Calculated properties

formula; symmetry; system; functional; remark; result
FePdB2; Imma, no. 74; -; DFT (PBEsol); -; "density of states within about 0.2 eV of the Fermi level 0.500 states/eV per atom; spin polarisation near the Fermi level -48.29 %; largest spin moment on one atom 0.868 μB"
ZrVN2; P4/mmm, no. 123; -; DFT (r2SCAN); -; "density of states within about 0.2 eV of the Fermi level 0.412 states/eV per atom; mean Fermi velocity 4.341 10⁵ m/s"
GeSSe; P3m1, no. 156; -; PBE+D3(BJ); -; density of states within about 0.2 eV of the Fermi level 0.208 states/eV per atom
Nb2W3; Fmmm, no. 69; -; DFT (r2SCAN); -; density of states within about 0.2 eV of the Fermi level 0.488 states/eV per atom
Nb2MoWS8; -; isolated sheet, strained +1% along both in-plane axes; DFT-LDA; -; density of states within about 0.2 eV of the Fermi level 0.361 states/eV per atom
rock-salt GaTe; Fm-3m, no. 225; -; DFT-LDA; -; "density of states within about 0.2 eV of the Fermi level 0.418 states/eV per atom; mean Fermi velocity 11.01 10⁵ m/s"
CaAgGe; P-62m; +0.5% biaxial strain in the (0001) plane; vdW-DF-C09; -; "density of states within about 0.2 eV of the Fermi level 0.534 states/eV per atom; energy relative to the unstrained cell 0.552 meV/atom; mean in-plane stress, positive in tension 0.582 GPa"
La2Au4GaSb; R-3m; +2.4% biaxial strain in the (10-10) plane; PW91; doubtful; density of states within about 0.2 eV of the Fermi level 0.408 states/eV per atom